Calculated properties

amorphous Al2O3 with 7.2 OH per nm², reaction [C4H9O3P]H* + MoCl5 → [C4H9O3P]MoCl4* + HCl at a full inhibitor layer of butylphosphonic acid (bound by BuPO3H2 + OH* → PC4H10O3* + H2O; 5.4 per nm²), 1.11 nm² cell, gas at 10 Pa by transition-state theory on r2SCAN+rVV10 (remark: not checked against measurements; a chelated product may be lower; from a constrained structure, not a true saddle; one patch of a glass that a learned potential made; the reference layer relaxed to a lower form; the slab has a lower form; the true top may be higher; with estimated vibrations) → log10 of the net rate per site in s⁻¹, ignoring competing reactions (250 °C) -13.7, log10 of the net rate per site in s⁻¹, ignoring competing reactions (400 °C) -11.2, log10 of the net rate per site in s⁻¹, ignoring competing reactions (550 °C) -9.6
bare W(110), reaction [C5H4N]* + Mo(PhEt)2 → [C5H4N]Mo(PhEt)* + PhEt (Mo(PhEt)2 = bis(ethylbenzene)molybdenum) at a full inhibitor layer of pyridine (bound by pyridine → C5H4N* + ½ H2; 4.7 per nm²), 1.48 nm² cell, gas at 10 Pa by transition-state theory on optB88-vdW//r2SCAN+rVV10 (remark: not checked against measurements; a structure isn't fully relaxed; from a constrained structure, not a true saddle; the final products' energy is unknown; with estimated vibrations) → log10 of the net rate per site in s⁻¹, ignoring competing reactions (150 °C) -51.3, log10 of the net rate per site in s⁻¹, ignoring competing reactions (250 °C) -42.1, log10 of the net rate per site in s⁻¹, ignoring competing reactions (350 °C) -35.8
OH-terminated amorphous HfO2 (6.7 OH nm⁻²), reaction Ru(PhEt)(Et-chd) → Ru(PhEt)* + Et-chd (Ru(PhEt)(Et-chd) = (1-ethyl-1,4-cyclohexadiene)(ethylbenzene)ruthenium), surface cell area 1.19 nm², p = 10 Pa by transition-state theory on optB88-vdW//r2SCAN+rVV10 (remark: r2SCAN+rVV10 missed its lab check on sticking probabilities; a higher saddle may lie on the way; a lower path may exist; a structure isn't fully relaxed; crowded by its periodic images; one patch of a glass that a learned potential made; the saddle may be that of another motion; with estimated vibrations) → log10 of the net rate per site in s⁻¹, ignoring competing reactions (150 °C) -17.4, log10 of the net rate per site in s⁻¹, ignoring competing reactions (250 °C) -12.8, log10 of the net rate per site in s⁻¹, ignoring competing reactions (350 °C) -11.1, log10 of the net rate per site in s⁻¹, ignoring competing reactions (450 °C) -9.9
(0001) surface of β-Si3N4 bearing 6.0 Si-H bonds and 6.0 NH groups per square nanometer, reaction RuO4 → RuO4(H)* (in which the surface's Si-H bond parts, with what it took from the surface in brackets), surface cell area 1.50 nm², p = 10 Pa by transition-state theory on optB88-vdW//r2SCAN+rVV10 (remark: r2SCAN+rVV10 missed its lab check on sticking probabilities; an electron probably moves on adsorption; the path was followed in a higher electronic state; with estimated vibrations) → log10 of the net rate per site in s⁻¹, ignoring competing reactions (150 °C) 2.8, log10 of the net rate per site in s⁻¹, ignoring competing reactions (250 °C) 2.5, log10 of the net rate per site in s⁻¹, ignoring competing reactions (350 °C) 2.4, log10 of the net rate per site in s⁻¹, ignoring competing reactions (450 °C) 2.3
OH-terminated amorphous SiO2 (4.1 OH nm⁻²), reaction O-H* + WF6 → O-WF5* + HF at a full inhibitor layer of bis(dimethylamino)dimethylsilane (bound by SiMe2(NMe2)2 + H* → SiC4H12N* + C2H7N; 2.1 per nm²), less one molecule per cell,, surface cell area 1.45 nm², p = 10 Pa by transition-state theory on optB88-vdW//r2SCAN+rVV10 (remark: not checked against measurements; one patch of a glass that a learned potential made; the reference layer relaxed to a lower form; the slab has a lower form; with estimated vibrations) → log10 of the net rate per site in s⁻¹, ignoring competing reactions (250 °C) -6.3, log10 of the net rate per site in s⁻¹, ignoring competing reactions (400 °C) -5.0, log10 of the net rate per site in s⁻¹, ignoring competing reactions (550 °C) -4.2
clean Mo(110), reaction TaCl5 → TaCl2* + Cl* + Cl* + Cl* (in which further bonds part too), surface cell area 1.12 nm², p = 10 Pa by transition-state theory on rev-vdW-DF2//r2SCAN+rVV10 (remark: this method missed its lab check on sticking probabilities; a higher saddle may lie on the way; an upper limit; no saddle was found; other bonds change too) → log10 of the net rate per site in s⁻¹, ignoring competing reactions (150 °C) 4.1, log10 of the net rate per site in s⁻¹, ignoring competing reactions (250 °C) 4.1, log10 of the net rate per site in s⁻¹, ignoring competing reactions (350 °C) 4.0, log10 of the net rate per site in s⁻¹, ignoring competing reactions (450 °C) 4.0
pristine (100) surface of TiN, reaction Ru(EtCp)(dmpd) → Ru(dmpd)* + EtCp* (Ru(EtCp)(dmpd) = (2,4-dimethylpentadienyl)(ethylcyclopentadienyl)ruthenium) at a full inhibitor layer of trimethoxy(propyl)silane (bound by Si(nPr)(OMe)3 → SiC5H13O2* + CH3O*; 1.7 per nm²), surface cell area 1.78 nm², p = 10 Pa by transition-state theory on r2SCAN+rVV10 (remark: not checked against measurements; a product has no bond to the surface, and might desorb; a spectator ligand has slipped on or left its metal; from a constrained structure, not a true saddle; its electronic state is in doubt; the product can fall back, so it assumes a further step that takes 1 s; with estimated vibrations) → log10 of the net rate per site in s⁻¹, ignoring competing reactions (150 °C) -31.7, log10 of the net rate per site in s⁻¹, ignoring competing reactions (250 °C) -26.3, log10 of the net rate per site in s⁻¹, ignoring competing reactions (350 °C) -24.2
hydroxylated monoclinic ZrO2 (-111) surface with a bridging OH density of 4.5 nm⁻², reaction O-H* + RuO4 → O-RuO3(OH)*, surface cell area 1.33 nm², p = 10 Pa by transition-state theory on rev-vdW-DF2//r2SCAN+rVV10 (remark: this method missed its lab check on sticking probabilities; includes a rearrangement of the surface; other bonds change too; the product can fall back, so it assumes a further step that takes 1 s) → log10 of the net rate per site in s⁻¹, ignoring competing reactions (150 °C) -3.0, log10 of the net rate per site in s⁻¹, ignoring competing reactions (250 °C) -4.9, log10 of the net rate per site in s⁻¹, ignoring competing reactions (350 °C) -6.2, log10 of the net rate per site in s⁻¹, ignoring competing reactions (450 °C) -7.1
clean Ru(0001), reaction SiH2(NEt2)2 → SiH(NEt2)2* + H* (SiH2(NEt2)2 = bis(diethylamino)silane) at a full inhibitor layer of aniline (bound by aniline → C6H6N* + ½ H2; 1.9 per nm²), surface cell area 1.57 nm², p = 10 Pa by transition-state theory on optB88-vdW//r2SCAN+rVV10 (remark: not checked against measurements; assumes that the H is carried off; with estimated vibrations) → log10 of the net rate per site in s⁻¹, ignoring competing reactions (150 °C) 4.3, log10 of the net rate per site in s⁻¹, ignoring competing reactions (250 °C) 4.2, log10 of the net rate per site in s⁻¹, ignoring competing reactions (350 °C) 4.2
Si(100) (2×1) reconstructed surface with every dimer atom capped by one H, reaction Si-H* + HfCp2Cl2 → Si-Cl* + HfH(C5H5)2Cl (HfCp2Cl2 = dichlorobis(cyclopentadienyl)hafnium), surface cell area 1.18 nm², p = 10 Pa by transition-state theory on HSE06-D3(BJ)//r2SCAN+rVV10 (remark: r2SCAN+rVV10 missed its lab check on sticking probabilities) → log10 of the net rate per site in s⁻¹, ignoring competing reactions (150 °C) -8.9, log10 of the net rate per site in s⁻¹, ignoring competing reactions (250 °C) -7.5, log10 of the net rate per site in s⁻¹, ignoring competing reactions (350 °C) -6.5, log10 of the net rate per site in s⁻¹, ignoring competing reactions (450 °C) -5.8
amorphous TiO2 with 4.1 OH per nm², reaction O-H* + Hf(NMe2)4 → O-Hf(NMe2)3* + HNMe2 (Hf(NMe2)4 = tetrakis(dimethylamido)hafnium) at a full inhibitor layer of butanethiol (bound by BuSH + OH* → C4H9S* + H2O; 2.7 per nm²), 1.46 nm² cell, gas at 10 Pa by transition-state theory on r2SCAN+rVV10 (remark: not checked against measurements; a lower path may exist; a surface atom is drawn up, over an unknown barrier; from a constrained structure, not a true saddle; one patch of a glass that a learned potential made; the top may be a constrained point on the way into the layer; with estimated vibrations) → log10 of the net rate per site in s⁻¹, ignoring competing reactions (150 °C) -3.4, log10 of the net rate per site in s⁻¹, ignoring competing reactions (250 °C) -1.5, log10 of the net rate per site in s⁻¹, ignoring competing reactions (350 °C) -2.2
OH-terminated amorphous InGaZnO4 (6.9 OH nm⁻²), reaction O-[C3H9Si]* + HfCl4 → O-HfCl3* + [C3H9Si]Cl at a full inhibitor layer of (dimethylamino)trimethylsilane (bound by SiMe3(NMe2) + H* → SiC3H9* + C2H7N; 3.4 per nm²), less one molecule per cell,, surface cell area 1.16 nm², p = 10 Pa by transition-state theory on ωB97M-V//r2SCAN+rVV10 (remark: not checked against measurements; includes a rearrangement of the surface; one patch of a glass that a learned potential made; the slab has a lower form; with estimated vibrations) → log10 of the net rate per site in s⁻¹, ignoring competing reactions (150 °C) -6.6, log10 of the net rate per site in s⁻¹, ignoring competing reactions (250 °C) -5.5, log10 of the net rate per site in s⁻¹, ignoring competing reactions (350 °C) -4.7